DFT results

r²SCAN run on low-density amorphous InGaZnO4 (4.75 g/cm³), O atom (bonded to 2 In and 1 Ga; 3.42 Å from the defect) at an O vacancy (charge 0; the missing O was bonded to 1 In, 2 Ga and 1 Zn; nearest metals Ga at 1.6 Å, In at 2.1 Å, Ga at 2.2 Å, Zn at 2.5 Å and Ga at 2.9 Å) (remark: such values missed their lab check; a learned potential made the glass) finished: quadrupole coupling C_Q of ¹⁷O = 6.24 MHz, field-gradient asymmetry η = 0.31
LAK on r2SCAN geometries run on amorphous In-Zn oxide (In:Zn = 1:1), O atom (of a hydroxyl; neighbours In at 2.09 Å (which has 5 O), Zn at 2.21 Å (5 O), In at 2.24 Å (6 O); H at 1.005 Å; 1.0 Å from the defect) at interstitial H (charge +1; as a hydroxyl; nearest metals In at 2.5 Å, In at 2.7 Å, In at 2.7 Å, Zn at 2.8 Å and Zn at 2.9 Å) (remark: such values missed their lab check; a learned potential made the glass; includes a lasting rearrangement of the glass; the sign means little, as η is near 1) finished: quadrupole coupling C_Q of ¹⁷O = 4.52 MHz, field-gradient asymmetry η = 0.96
LAK on r2SCAN geometries run on non-crystalline In2O3, O atom (bonded to 4 In; 3.68 Å from the defect) at an O vacancy holding one H (charge +1; as H on metal; the missing O was bonded to 3 In; nearest metals In at 2.2 Å, In at 2.2 Å, In at 2.3 Å, In at 3.8 Å and In at 3.8 Å) (remark: such values missed their lab check; a learned potential made the glass) finished: quadrupole coupling C_Q of ¹⁷O = -2.92 MHz
LAK on r2SCAN geometries run on a-In–Ga–Zn–O with cation ratio In:Ga:Zn = 1:3:6, O atom (of a hydroxyl; neighbours Zn at 2.02 Å (which has 5 O), Zn at 2.08 Å (4 O), In at 2.41 Å (3 O); H at 0.976 Å; 0.98 Å from the defect) at interstitial H (charge -1; as a hydroxyl; nearest metals Zn at 2.4 Å, Zn at 2.4 Å, In at 2.6 Å, Zn at 2.7 Å and Zn at 2.7 Å) (remark: such values missed their lab check; a learned potential made the glass; metals trap two of the electrons, and in HSE06 such forms are almost never as stable as charge +1) finished: quadrupole coupling C_Q of ¹⁷O = -6.38 MHz, field-gradient asymmetry η = 0.24